Computed values

formula	symmetry	method	enthalpy of formation [eV per atom]
silver tantalum sulfide Ag3TaS4	P-43m	HSE06	-0.61
GaAlSb2	P-4m2	HSE06	-0.27
Cs2GeF6	Fm-3m	HSE06	-2.89
AgCuCdSiS4	I-4	r²SCAN	-0.60
europium gadolinium telluride EuGd2Te4	Pnma	r²SCAN	-1.73
strontium thorium bromide SrThBr6	Pmma	r²SCAN+rVV10	-2.11
zirconium aluminum sulfide Zr4Al2S	C2/m	r²SCAN	-0.83
Ta3Be2	P4/mbm	r²SCAN	-0.20